compound	space group	system	measured	theory	result
ScGaAl2N4	Cmmm	ε = +2.4% along [100], all other strain components zero	-	r2SCAN meta-GGA	calculated minimum direct band gap 2.599 eV
InAl2N3	P-3m1	-0.8% uniaxial strain parallel to [11-20]	-	HSE06 hybrid DFT	calculated minimum direct band gap 4.231 eV
ordered Sc0.5Al0.5N	P-4m2	under biaxial strain of +2% in the (001) plane	-	LC-ωPBE	calculated minimum direct band gap 9.389 eV
CaGa2S2Se2	Cccm	using the SrGa2S2Se2 cell parameters	-	DFT-LDA	calculated minimum direct band gap 2.106 eV
TiZrSnS6	Cm	-0.8% biaxial strain in the (001) plane	-	HSE06+D3(BJ)	calculated minimum direct band gap 1.285 eV; strain energy E_s 0.923 meV per atom; mean in-plane stress σ_∥ (positive = tensile) -0.897 GPa
2-manganese tetraphosphide	-	under biaxial strain of +1% in the (010) plane	unstrained MnP4 (monoclinic 8-layer (8L), C2/c): band gap 0.28 eV (single crystal, thermal gap, twice the resistivity activation energy, resistivity vs temperature)	DD-RSH-CAM	calculated minimum direct band gap 2.116 eV
Mg2PbGePAs3	P1	-	-	WC	calculated minimum direct band gap 0.385 eV
Rb2LaScS4	P-3m1	using the Rb2YScS4 cell parameters	-	HSE06 hybrid DFT	calculated minimum direct band gap 3.232 eV
CaZn5S4Te2	P3m1	-	-	HSE06 hybrid DFT	calculated minimum direct band gap 1.068 eV
ordered Hg0.4Mg0.6S	R3m	-	-	GW (G0W0 from r2SCAN)	calculated minimum direct band gap 2.011 eV
YSc2AlN4	Cmmm	+1.2% biaxial strain in the (010) plane	-	v2-sregTM	calculated minimum direct band gap 0.383 eV
BaSrSe2O6	R-3	-	-	r2SCANh+SOC	calculated minimum direct band gap 5.825 eV